Computed values

We ran r2SCAN on the pure-edge Lomer dislocation with b = a/2⟨110⟩ in cubic BN in F-43m (Burgers vector b = 1/2⟨110⟩, ξ = ⟨110⟩, glide on (001), lowest-energy core configuration among those tried, dipole supercell, d_core–core = 11 Å) (remark: not checked against measurements; the crystal between the cell's cores is strongly sheared) and found that its E_core + E_el per unit length, mean of B and N cores is 3.606 eV/Å, its pre-logarithmic factor of the dislocation elastic energy is 1.559 eV/Å and its average excess volume per unit length of the B-core and N-core dislocations is 2.8 Å³/Å.
We ran HSE06 on r2SCAN geometries on the perfect dislocation of 60° character in cubic ZnSe in F-43m (Burgers vector 1/2⟨110⟩, line along ⟨110⟩, glide plane (111), core structure: glide set, with a 5/7 ring and a single period, dipole array with cores 20 Å apart) (remark: not checked against measurements) and found that its E_core + E_el per unit length, mean of Se and Zn cores is 0.924 eV/Å.
We ran HSE06 on r2SCAN geometries on 90° Shockley partials in cubic SiC in F-43m (Burgers vector 1/6⟨112⟩, line along ⟨110⟩, glide plane (111), core structure: glide set, with the double-period reconstruction, dipole array with cores 15 Å apart) (remark: not checked against measurements) and found that its total energy per unit length of dislocation line, E_core + E_el + E_SF, C/Si core average is 1.314 eV/Å.
When the Frank–Shockley partial dislocation in hexagonal ZnO in P63mc (partial with b = 1/6⟨2-203⟩ bounding a (0001) stacking fault, ξ ∥ ⟨11-20⟩, lowest-energy core of those found, dipole supercell with cores 13 Å apart) is calculated with dielectric-dependent r2SCAN hybrid on r2SCAN geometries (remark: not checked against measurements), the total energy per unit length of dislocation line, E_core + E_el + E_SF, O/Zn core average is 1.251 eV/Å.
We ran dielectric-dependent r2SCAN hybrid on r2SCAN geometries on the threading edge dislocation (TED) in hexagonal AlN in P63mc (Burgers vector 1/3⟨11-20⟩, line along [0001], glide plane (1-100), core structure: 5/7 ring, dipole array with cores 18 Å apart) (remark: not checked against measurements) and found that its total dislocation energy per unit length, core plus elastic is 3.091 eV/Å.
We ran HSE06 on r2SCAN geometries on 90° Shockley partials in cubic GaSb in F-43m (Burgers vector 1/6⟨112⟩, line along ⟨110⟩, glide plane (111), core structure: glide set, with the double-period reconstruction, dipole array with cores 21 Å apart) (remark: not checked against measurements) and found that its total energy per unit length of dislocation line, E_core + E_el + E_SF, Ga/Sb core average is 0.430 eV/Å.
When the Frank partial bounding an intrinsic stacking fault in cubic InP in F-43m (1/3⟨111⟩ partial dislocation, line along ⟨110⟩, fault in the (111) plane, core configuration of lowest energy found, periodic dipoles with 18 Å between cores) is calculated with HSE06 on r2SCAN geometries (remark: not checked against measurements; a split core, whose energy depends on the cell), the total energy per unit length of dislocation line, E_core + E_el + E_SF, In/P core average is 0.789 eV/Å.
When the threading edge (a-type) dislocation in InN in P63mc (Burgers vector 1/3⟨11-20⟩, line along [0001], glide plane (1-100), lowest core structure found, dipole array with cores 19 Å apart) is calculated with HSE06 on r2SCAN geometries (remark: not checked against measurements; a filled level lies in the conduction band, which a lone core would probably empty), the total dislocation energy per unit length, core plus elastic is 1.660 eV/Å.
We ran dielectric-dependent r2SCAN hybrid on r2SCAN geometries on the perfect screw dislocation in AlP in F-43m (Burgers vector 1/2⟨110⟩, line along ⟨110⟩, core structure: shuffle set, in the middle of a six-membered ring, dipole array with cores 19 Å apart) (remark: not checked against measurements) and found that its total dislocation energy per unit length, core plus elastic is 0.904 eV/Å.
When the screw dislocation with Burgers vector 1/2⟨111⟩ in cubic Mo in Im-3m (slip vector 1/2⟨111⟩, line sense along ⟨111⟩, arrayed dipoles with a core-to-core spacing of 24 Å) is calculated with RPBE on PBEsol geometries (remark: not checked against measurements), the total dislocation energy per unit length, core plus elastic is 1.146 eV/Å.
When the 90° Shockley partial in C in Fd-3m (Burgers vector 1/6⟨112⟩, line along ⟨110⟩, glide plane (111), core structure: glide set, with the double-period reconstruction, dipole array with cores 12 Å apart) is calculated with dielectric-dependent r2SCAN hybrid on r2SCAN geometries (remark: not checked against measurements), the E_core + E_el + E_SF per unit length of dislocation is 2.072 eV/Å.
When the basal ⟨a⟩ edge dislocation in Hf in P63/mmc (Burgers vector 1/3⟨11-20⟩, line along ⟨1-100⟩, glide plane (0001), dipole array with cores 27 Å apart) is calculated with r2SCAN on PBEsol geometries (remark: not checked against measurements), the total dislocation energy per unit length, core plus elastic is 0.984 eV/Å.
When the 1/2⟨111⟩ dislocation with its line perpendicular to the Burgers vector in cubic V in Im-3m (b = 1/2⟨111⟩, line direction ⟨112⟩, slip plane (110), periodic dislocation dipole, core separation 22 Å) is calculated with RPBE on PBEsol geometries (remark: not checked against measurements), the total dislocation energy per unit length, core plus elastic is 0.556 eV/Å.
When the full screw dislocation in cubic InAs in F-43m (Burgers vector 1/2⟨110⟩, line along ⟨110⟩, core structure: shuffle set, in the middle of a six-membered ring, dipole array with cores 21 Å apart) is calculated with HSE06 on r2SCAN geometries (remark: not checked against measurements; the cell has little or no gap, so it may not be converged), the total dislocation energy per unit length, core plus elastic is 0.626 eV/Å.
When the full screw dislocation in cubic AlSb in F-43m (Burgers vector 1/2⟨110⟩, line along ⟨110⟩, core structure: glide set, reconstructed with a double period, dipole array with cores 21 Å apart) is calculated with dielectric-dependent r2SCAN hybrid on r2SCAN geometries (remark: not checked against measurements), the total dislocation energy per unit length, core plus elastic is 0.688 eV/Å.